Calculated properties

With r²SCAN, we obtain for the (110) surface of Mg2CdAs2 [I41/acd] a surface energy σ of 0.6 J m⁻².